formula	system	functional	remark	EB(O 1s) (adsorbate-free surface E_vac = 0, calibrated to one experimental line) [eV]	O 1s core-level shift with respect to the substrate line [eV]
bare, unpassivated (001) surface of the monoclinic polymorph of HfO2	O atom (bonded to 2 H, and to 2 Hf of the surface; donating an H bond to O) of intact adsorbed H2O, coverage 0.95 × 10¹⁴ cm⁻²	PBEsol ΔSCF on r2SCAN+rVV10 geometries	its lab check passed, but had no case like this; the surface is metastable, as it has a lower form; at best metastable, as a reacted form is lower	539.82	3.64